Simulation summary

At the r2SCAN+rVV10 level, Hf3Si2 (110) covered by samarium (0001) shows a work of separation of 3.52 J/m², a shortest distance across of 2.98 Å and a contact potential of -1.12 eV. At the r2SCAN+rVV10 level, the lead (001)–potassium chloride (001) interface (remark: this method failed a lab check: a work of adhesion's change between two substrates) shows a work of separation of 0.21 J/m², a work of adhesion (at most twice the metal's surface energy) of 0.21 J/m² and a contact angle of 123 degrees. At the r2SCAN+rVV10 level, tungsten disulfide (0001) covered by CaZn2P2 (0001) shows a work of separation of 0.36 J/m², a shortest distance across of 3.00 Å and an interface dipole of 0.24 eV. At the r2SCAN+rVV10 level, AgMg(110) on Mo-ended MoC(0001) (tungsten carbide structure) shows a work of separation of 2.92 J/m², a work of adhesion (at most twice the metal's surface energy) of 2.18 J/m², a contact angle of 0 degrees and a spacing of 2.43 Å. According to r2SCAN+rVV10, dinickel boride (101) covered by tetragonal yttrium disilicide (001) has a work of separation of 4.39 J/m², a shortest distance across of 2.10 Å and a contact potential of -0.45 eV. According to r2SCAN+rVV10, La2TiO5 (001) covered by zinc tin phosphide (110) has a work of separation of 1.24 J/m², a shortest distance across of 1.96 Å and an interface dipole of 2.15 eV. According to r2SCAN+rVV10, the lanthanum (111)–yttrium fluoride (111) interface (remark: this method failed a lab check: a work of adhesion's change between two substrates) has a work of separation of 0.94 J/m², a work of adhesion (at most twice the metal's surface energy) of 0.94 J/m² and a contact angle of 84 degrees. According to r2SCAN+rVV10, silver indium selenide (110) covered by hexagonal cobalt (10-11) (remark: this method failed a lab check: work of separation) has a work of separation of 1.75 J/m². At the r2SCAN+rVV10 level, magnesium orthogermanate (110) covered by copper aluminum ditelluride (110) shows a work of separation of 1.37 J/m², a shortest distance across of 1.73 Å and an interface dipole of -0.07 eV. At the r2SCAN+rVV10 level, Cu2CdSnTe4 (101) covered by calcium monophosphide (10-10) shows a work of separation of 1.26 J/m², a shortest distance across of 2.50 Å and an interface dipole of -1.75 eV. At the r2SCAN+rVV10 level, Cu2HgGeS4 (110) covered by TaRuSb (110) shows a work of separation of 2.15 J/m², a shortest distance across of 2.37 Å and an interface dipole of -1.28 eV. According to r2SCAN+rVV10, P21/c BaO2H2(001) on I4/mcm AgAuF4(112) has a work of separation of 0.79 J/m², a shortest distance across of 2.26 Å and an interface dipole of -2.19 eV.